Within r²SCAN, MgZnTi2O6 [R3, No. 146] is found to have a maximum longitudinal piezoelectric stress coefficient of 0.36 C/m², a maximum longitudinal piezoelectric coefficient d_33* of 2.5 pC/N, a largest shear piezoelectric modulus d of 4.8 pC/N, a hydrostatic charge coefficient d_h (absolute value) of 0.8 pC/N, a maximum longitudinal piezoelectric voltage coefficient of 12.7 mV m/N and a square of the maximum thickness-mode electromechanical coupling factor of 0.2 %.
Within HSE06 + SOC, hole transport in Ge7Si25 [P1, No. 1] is found to have a Seebeck coefficient at 300 K and a carrier concentration of 1e+18 cm⁻³ of 452 μV/K, a Seebeck coefficient at 300 K and a carrier concentration of 1e+19 cm⁻³ of 263 μV/K, a Seebeck coefficient at 300 K and a carrier concentration of 1e+20 cm⁻³ of 104 μV/K and a Seebeck coefficient at 300 K and a carrier concentration of 1e+21 cm⁻³ of 34 μV/K.